[SevenNet-0 (machine-learned potential)] AlVSe4, sheet: ΔE_f = -0.7 eV atom⁻¹